Crystal	Symmetry	Method	Calculated bandgap energy [eV]
PdCs2F3I	Amm2	hybrid DFT (HSE06)	2.58